Simulation summary

- rhombohedral Fe<sub>2</sub>MgCu<sub>3</sub>O<sub>8</sub> in R-3m: r2SCAN+U density 5.29 g/cm3, E<sub>hull</sub> (compound itself excluded from the hull) 60 meV/atom, DOS at the Fermi level 0.24 per eV per atom
- triclinic Tl<sub>3</sub>GeTe<sub>3</sub> in P-1: r2SCAN+rVV10 density 7.45 g/cm3, E<sub>hull</sub> (compound itself excluded from the hull) -15 meV/atom, cohesive energy of the solid 2.93 eV/atom [observed: density 7.61 g/cm³ (experimental density, not X-ray)]